{"formula": "zinc blende cadmium telluride", "case": "antisite cadmium on the tellurium sublattice, charge 0, atom: Cd with 4 Cd at 2.83 to 2.90 Å, part of the defect", "xc": "r²SCAN", "Cd Bader charge q (ground state) [e]": 0.06, "change in Cd Bader charge relative to the perfect crystal [e]": -0.54}